{"formula": "TiO₂ (rutile)", "case": "(101) epitaxial film at a biaxial misfit strain of +0.5%, P1 phase", "xc": "r2SCAN+rVV10", "remark": "not checked against measurements; its symmetry isn't settled", "energy of the strained cell relative to the stress-free cell [meV per formula unit]": 2.0, "average biaxial stress (+ tensile, − compressive) [GPa]": 1.9}